- single gas-phase pair of neutral Nb and Ta atoms, lowest electronic state identified: scalar-relativistic r2SCAN energy of the next electron configuration found above the lowest (0.35 Å apart) 0.01 eV, energy of the next electron configuration found above the lowest (0.4 Å apart) 0.16 eV, energy of the next electron configuration found above the lowest (1.5 Å apart) 0.52 eV, energy of the next electron configuration found above the lowest (1.6 Å apart) 0.17 eV, energy of the next electron configuration found above the lowest (1.8 Å apart) 0.17 eV, energy of the next electron configuration found above the lowest (2 Å apart) 0.40 eV
- single gas-phase pair of neutral F and As atoms, lowest electronic state identified: scalar-relativistic r2SCAN energy of the next electron configuration found above the lowest (0.7 Å apart) 0.46 eV
- single gas-phase pair of neutral Co and Xe atoms, lowest electronic state identified: scalar-relativistic r2SCAN energy of the next electron configuration found above the lowest (1.4 Å apart) 0.17 eV, energy of the next electron configuration found above the lowest (1.5 Å apart) 0.43 eV, energy of the next electron configuration found above the lowest (1.6 Å apart) 0.58 eV, energy of the next electron configuration found above the lowest (1.8 Å apart) 0.64 eV, energy of the next electron configuration found above the lowest (2 Å apart) 0.20 eV, energy of the next electron configuration found above the lowest (2.2 Å apart) 0.06 eV
- single gas-phase pair of neutral P and Pd atoms, lowest electronic state identified: scalar-relativistic r2SCAN energy of the next electron configuration found above the lowest (0.25 Å apart) 0.12 eV, energy of the next electron configuration found above the lowest (0.3 Å apart) 0.41 eV, energy of the next electron configuration found above the lowest (0.35 Å apart) 0.38 eV, energy of the next electron configuration found above the lowest (0.4 Å apart) 0.34 eV, energy of the next electron configuration found above the lowest (0.45 Å apart) 0.49 eV, energy of the next electron configuration found above the lowest (0.8 Å apart) 0.88 eV
- an isolated pair of neutral Sb and Hf atoms, lowest electronic state found: scalar-relativistic r2SCAN energy of the next electron configuration found above the lowest (2 Å apart) 0.55 eV, energy of the next electron configuration found above the lowest (2.2 Å apart) 0.62 eV, energy of the next electron configuration found above the lowest (2.4 Å apart) 0.55 eV
- single gas-phase pair of neutral O and Hf atoms, lowest electronic state identified: scalar-relativistic r2SCAN energy of the next electron configuration found above the lowest (1 Å apart) 0.14 eV, energy of the next electron configuration found above the lowest (1.1 Å apart) 0.28 eV, energy of the next electron configuration found above the lowest (1.2 Å apart) 0.57 eV, energy of the next electron configuration found above the lowest (1.3 Å apart) 0.72 eV, energy of the next electron configuration found above the lowest (1.4 Å apart) 0.77 eV, energy of the next electron configuration found above the lowest (1.5 Å apart) 0.76 eV
- single gas-phase pair of neutral Cr and Co atoms, lowest electronic state identified: scalar-relativistic r2SCAN energy of the next electron configuration found above the lowest (1.4 Å apart) 0.13 eV, energy of the next electron configuration found above the lowest (1.5 Å apart) 0.06 eV, energy of the next electron configuration found above the lowest (1.6 Å apart) 0.08 eV, energy of the next electron configuration found above the lowest (1.8 Å apart) 0.05 eV, energy of the next electron configuration found above the lowest (2 Å apart) 0.03 eV
- single gas-phase pair of neutral Mg and K atoms, lowest electronic state identified: scalar-relativistic r2SCAN energy of the next electron configuration found above the lowest (3.25 Å apart) 0.54 eV, energy of the next electron configuration found above the lowest (3.5 Å apart) 0.68 eV
- single gas-phase pair of neutral Fe and Pd atoms, lowest electronic state identified: scalar-relativistic r2SCAN energy of the next electron configuration found above the lowest (0.35 Å apart) 0.12 eV, energy of the next electron configuration found above the lowest (0.4 Å apart) 0.58 eV, energy of the next electron configuration found above the lowest (0.45 Å apart) 0.56 eV, energy of the next electron configuration found above the lowest (0.5 Å apart) 0.37 eV, energy of the next electron configuration found above the lowest (0.6 Å apart) 0.69 eV, energy of the next electron configuration found above the lowest (0.7 Å apart) 0.75 eV
- single gas-phase pair of neutral Li and Au atoms, lowest electronic state identified: scalar-relativistic r2SCAN energy of the next electron configuration found above the lowest (0.4 Å apart) 0.40 eV, energy of the next electron configuration found above the lowest (0.45 Å apart) 0.52 eV, energy of the next electron configuration found above the lowest (0.5 Å apart) 0.57 eV, energy of the next electron configuration found above the lowest (0.6 Å apart) 0.60 eV, energy of the next electron configuration found above the lowest (0.7 Å apart) 0.64 eV, energy of the next electron configuration found above the lowest (0.8 Å apart) 0.72 eV
- single gas-phase pair of neutral Cl and Mo atoms, lowest electronic state identified: scalar-relativistic r2SCAN energy of the next electron configuration found above the lowest (1.3 Å apart) 0.14 eV, energy of the next electron configuration found above the lowest (1.4 Å apart) 0.08 eV, energy of the next electron configuration found above the lowest (1.5 Å apart) 0.25 eV, energy of the next electron configuration found above the lowest (1.6 Å apart) 0.49 eV
- an isolated pair of neutral In and Re atoms, lowest electronic state found: scalar-relativistic r2SCAN energy of the next electron configuration found above the lowest (0.4 Å apart) 0.02 eV, energy of the next electron configuration found above the lowest (0.45 Å apart) 0.45 eV, energy of the next electron configuration found above the lowest (0.6 Å apart) 0.36 eV, energy of the next electron configuration found above the lowest (0.7 Å apart) 0.52 eV, energy of the next electron configuration found above the lowest (0.8 Å apart) 0.30 eV, energy of the next electron configuration found above the lowest (0.9 Å apart) 0.02 eV
- an isolated pair of neutral H and Ga atoms, lowest electronic state found: scalar-relativistic r2SCAN energy of the next electron configuration found above the lowest (0.6 Å apart) 0.20 eV, energy of the next electron configuration found above the lowest (0.7 Å apart) 0.15 eV, energy of the next electron configuration found above the lowest (0.8 Å apart) 0.48 eV, energy of the next electron configuration found above the lowest (0.9 Å apart) 0.76 eV
- an isolated pair of neutral Ge and I atoms, lowest electronic state found: scalar-relativistic r2SCAN energy of the next electron configuration found above the lowest (0.8 Å apart) 0.29 eV, energy of the next electron configuration found above the lowest (0.9 Å apart) 0.78 eV
- an isolated pair of neutral Si and Hf atoms, lowest electronic state found: scalar-relativistic r2SCAN energy of the next electron configuration found above the lowest (1.8 Å apart) 0.05 eV, energy of the next electron configuration found above the lowest (2 Å apart) 0.28 eV, energy of the next electron configuration found above the lowest (2.2 Å apart) 0.06 eV
- single gas-phase pair of neutral Pd and Au atoms, lowest electronic state identified: scalar-relativistic r2SCAN energy of the next electron configuration found above the lowest (2 Å apart) 0.37 eV, energy of the next electron configuration found above the lowest (2.2 Å apart) 0.33 eV, energy of the next electron configuration found above the lowest (2.4 Å apart) 0.31 eV